First-principles data

We ran PW6B95-D3(BJ)//ωB97X-D3(BJ) on the product complex of the gas-phase ligand exchange MgCp2 + AlCl3 → MgCpCl + AlCpCl2 (singlet) (remark: not checked against measurements) and found that its enthalpy at 298 K relative to the separated reactants is -145.4 kJ/mol.

We ran transition-state theory on HSE06-D3(BJ)//r2SCAN+rVV10 on the etch step Cl2(g) → Cl (on 1 As) + Cl (on 1 Ga) (Cl2 breaking its Cl-Cl bond) on bare (110)-oriented In₀.₅Ga₀.₅As substrate (1.46 nm² cell) (remark: not checked against measurements; the alloy is an ordered stand-in) and found that its log10 of the rate constant of crossing the barrier in s⁻¹ (from the start of the path, 25 °C) is 11.1, its log10 of the rate constant of crossing the barrier in s⁻¹ (from the start of the path, 250 °C) is 11.7 and its log10 of the rate constant of crossing the barrier in s⁻¹ (from the start of the path, 600 °C) is 11.9.

When tetragonal P42/nmc ZrO₂ with Ho substituting 12.5% of the cation sites and charge-compensating vacancies on 3.12% of the O sites (stress-free, one quasi-random Zr28Ho4O62 cell) is calculated with r2SCAN+rVV10 (remark: this method missed its lab check), the mean static permittivity (at fixed strain) is 35.0, the lowest principal static permittivity (at fixed strain) is 27.3, the middle principal static permittivity (at fixed strain) is 36.1 and the highest principal static permittivity (at fixed strain) is 41.5.

We ran LDA + Kubo-Greenwood on PBEsol geometries on a random distribution of Sn on the Ir sublattice of cubic Ir (space group Fm3̄m) (5.8 per 100 lattice sites, atoms at rest, averaged over directions) and found that its residual resistivity is 26.0 μΩ cm and its residual resistivity per defect concentration is 4.5 μΩ cm per % of sites.

We ran HSE on a Ga dangling bond (backed by three N) with added NH2 near the interface of Al2SiO5 on GaN(0001) (0.8 Å into the GaN from interface 1, the Ga face, (0001), of GaN against Al2SiO5) (remark: one site in one model; the site was built around H, so may be tight; a lower structure may be missing; the passivant also bonds to other atoms; not checked against measurements) and found that its binding energy (positive if bound) relative to a free NH2 radical (Fermi level at the VBM of GaN) is 1.35 eV.

When an In atom (with a share of the trapped electrons; neighbours O at 2.12, 2.12, 2.17 and 2.45 Å; nearest metal In at 2.90 Å; 1.69 Å from the defect) at an O vacancy with one H 2.8 Å away (charge -1; as H on metal; the missing O was bonded to 4 In; the metals nearest to the vacant site are In at 1.7 Å, In at 2.0 Å, In at 2.2 Å, In at 2.4 Å and Ga at 3.4 Å) in amorphous phase of In-Ga-Zn-O with 3:2:1 cation stoichiometry is calculated with LAK ΔSCF on r2SCAN geometries (remark: not checked against measurements; a learned potential made the glass; it may ionize in a larger cell; metals trap two of the electrons, and in HSE06 such forms are almost never as stable as charge +1; without the cell's charged background, about 0.2 eV higher per unit of positive charge), the core-level In 3d binding-energy shift (relative to its element's mean in the defect-free film) is -0.72 eV.

We ran PBEsol (partly with r2SCAN force constants) + T-matrix and Boltzmann transport on an Ir substitutional on Ga (IrGa) in AsGa (charge +1, 1 unpaired electron, no free-carrier scattering, 1e20 defects/cm³, 300 K, relaxation-time approximation) (remark: the same calculation in r2SCAN missed its lab check on dopants that give free carriers; the defect's scattering is probably a little low; leaves out scattering by the defect's spin or reorientation; rough, as its electronic state depends on the k-points) and found that its phonon frequency (below which 50% of the heat is carried) is 1.9 THz and its phonon mean free path (below which 50% of the heat is carried) is 64 nm.

We ran HISS on B on N's site in BN (space group F-43m) (net spin 1 μB at charge +1 and 2 μB at charge 0) (remark: the spin is unsure; a lower electronic state was found; such values missed their lab check) and found that its vertical emission energy if radiative (electron capture at charge +1) is 3.42 eV, its vertical photoionization energy (electron release from charge 0) is 5.96 eV, its vertical emission energy if radiative (hole capture at charge 0) is 0.69 eV and its vertical photoionization energy (hole release from charge +1) is 3.23 eV.

We ran LAK on r2SCAN geometries on a Zn atom (bonded to 4 O at 1.85 to 2.00 Å) in amorphous Ga-Zn oxide (Ga:Zn = 2:1) (defect-free, quenched sample 4) (remark: such values missed their lab check; a learned potential made the glass) and found that its quadrupole coupling C_Q of ⁶⁷Zn is -16.8 MHz.

We ran HSE on an O vacancy (charge +1; the missing O was bonded to 1 Ga and 2 Zn; nearest metals Zn at 1.8 Å, Ga at 1.8 Å, Zn at 2.3 Å, Zn at 2.6 Å and Zn at 3.2 Å) in InGaZnO₄ in the amorphous state (remark: not checked against measurements; a learned potential made the glass; it may ionize in a larger cell) and found that its energy relative to the mean of the two neighbouring charge states (positive if this form is never stable) is 1.08 eV.

We ran HSE06 on r2SCAN geometries on cubic SiC (3C, F-43m) with 3.12% of the silicon atoms replaced by manganese (1.5×10²¹ cm⁻³) (periodic array of neutral dopants, at the undoped r2SCAN lattice, no spin-orbit coupling) (remark: not checked against measurements) and found that its theoretical mean energy of the second-lowest majority-spin impurity band in the gap (above the valence band edge) is 1.86 eV, its theoretical bottom of the second-lowest majority-spin impurity band in the gap (above the valence band edge) is 1.71 eV, its theoretical top of the second-lowest majority-spin impurity band in the gap (above the valence band edge) is 1.86 eV, its filling of the second-lowest majority-spin impurity band in the gap is 0.0 %, its share on Mn of the second-lowest majority-spin impurity band in the gap is 38 % and its share on Mn's neighbors of the second-lowest majority-spin impurity band in the gap is 30 %.

When a Zn atom (bonded to 5 O; 2.96 Å from the defect) at interstitial H (charge -1; as a hydroxyl; nearest metals Zn at 2.4 Å, Zn at 2.5 Å, Ga at 2.6 Å, Ga at 2.8 Å and Zn at 3.0 Å) in amorphous GaZnO_x (Ga/Zn = 1/1) is calculated with LAK on r2SCAN geometries (remark: such values missed their lab check; a learned potential made the glass; metals trap two of the electrons; includes a lasting rearrangement of the glass; the sign means little, as η is near 1), the quadrupole coupling C_Q of ⁶⁷Zn is -17.6 MHz.

When a shorted capacitor of polar (Pca21) Hf0.5Zr0.5O2 (111) between Rh(111) electrodes (6 cation planes thick, ordered alloy, fcc Rh strained to fit the film, abrupt single-domain model, polarization counted from cubic fluorite, with 1/2 O added and 1/2 H added for each outermost cation at its top interface) is calculated with PBEsol on r2SCAN+rVV10 geometries (remark: not checked against measurements; such voltages were far off in lab checks, mostly with the wrong sign), the built-in voltage (top electron barrier minus bottom, at zero displacement field) is 0.21 V.

We ran r²SCAN on H bound to the B vacancy in hexagonal B₂Nb (space group P6/mmm) (H next to 1 B) (remark: the real crystal is probably full of vacancies, unlike this ideal one) and found that its shortest H-B distance is 1.32 Å and its distance of H from the nearest ideal B site (a vacated one) is 0.77 Å.

When an O atom (bonded to 1 In and 3 Zn; 3.33 Å from the defect) at an O vacancy with one H 2.7 Å away (charge -1; as H on metal; the missing O was bonded to 1 In and 3 Zn; the metals nearest to the vacant site are Zn at 1.6 Å, Zn at 1.8 Å, In at 2.0 Å, Zn at 2.2 Å and Zn at 3.1 Å) in amorphous In-Ga-Zn oxide (In:Ga:Zn = 5:1:6) is calculated with r²SCAN (remark: not checked against measurements; a learned potential made the glass; it may ionize in a larger cell; metals trap two of the electrons, and in HSE06 such forms are almost never as stable as charge +1; without the cell's charged background, about 0.2 eV higher per unit of positive charge; with the core hole its sign may differ), the initial-state O 1s binding-energy shift (relative to its element's mean in the defect-free film) is 0.10 eV and the initial-state O 1s binding-energy shift (relative to the same atom without the defect) is 0.06 eV.

When the reaction Ni(Me-amd)2* → Ni(CH3NC(CH3)NCH2)(Me-amd)* + H* on Al/Ni-terminated NiAl(110) precovered with 7.3 CH3 per nm² (1.64 nm² cell, Me-amd: N,N'-dimethylacetamidinate) is calculated with rev-vdW-DF2 (remark: this method missed its lab check on clean surfaces' barriers; the barrier may be far too high, as the path may not begin at the reactant's lowest pose; the surface itself rearranges; the layer rearranges into a higher form than its reference, and a lower one may exist; the clean surface was searched harder than the layer; it binds differently on the clean surface), the energy of the transition state less that on the clean surface, both relative to the gas is 2.61 eV.